Simulation summary

Q: What does DFT (r2SCAN) give for Ti8Nb2C7N (space group P1, #1) (closely spaced dopants)?
A: The shortest N–N distance is 3.031 Å.

Q: What does DFT (PBEsol) give for Ba4Sr2O5N (space group C2/c) (far pair)?
A: The shortest N–N distance is 6.603 Å.

Task: estimate the DFT (r2SCAN) result for Pd9Te16N2 (space group P1, #1) (mid pair).
Answer: shortest N–N distance 4.033 Å

Task: estimate the DFT (r2SCAN) result for Mg2Zn4S5N (space group Pc) (far pair).
Answer: shortest N–N distance 6.357 Å